Calculations on a Si-for-In substitution (next to 1 In and 3 Se) in In3GaTeSe3 in No. 156 (doped with 8.33% silicon) with r2SCAN+D3(BJ) yield a lattice constant a of 4.029 Å, a lattice constant c of 16.85 Å, a mean distance from the doped site to its 4 nearest neighbours of 2.421 Å and a change in volume per atom of -0.698 %.
With PBEsol, we obtain for a (0001) film of Co (about 12 Å thick) a lattice constant a of 2.454 Å, a mean distance to the nearest neighbour of 2.410 Å and a height between the outermost atoms of 9.909 Å.